InLa3O6 [#148], neutral vacant O site, O-rich | r²SCAN | defect formation energy 5.22 eV
W3MoSe8 [P-6m2], (0001) surface | HSE06, as a correction to r2SCAN+rVV10 | ionisation potential at the HSE06 level 5.03 eV | electron affinity χ calculated with HSE06 3.86 eV